DFT results

Crystal	Space group	Case	Method	Remark	Result
V3GaC	Cmcm	(110) surface, 11.3 Å film	r²SCAN	-	⟨dNN⟩ 2.076 Å; film thickness t from the outermost nuclear positions 10.31 Å; shortest nearest-neighbor distance 1.879 Å
Hg₇Se₃Te₄	No. 8	neutral vacancy on the Se sublattice (V_Se) (site 1 of 3), 42-atom cell, from the pure elements	HSE06	doubtful: it includes the strain energy of another functional's geometry	ΔEf 1.5 eV
PbK₂SSe(010) slab	No. 11	10.8 Å film	HSE06	-	E_surf 0.2 J m-2
Al₄GaN₅	No. 87	-	PBEsol	-	conduction-band effective mass 0.44 m_e